First-principles data

LaCoAl6 (space group P4/mmm), Zn_{Al} center (5-fold site), substituted fraction x = 1/24 | GGA-PBEsol | ΔE_sub: -0.2 eV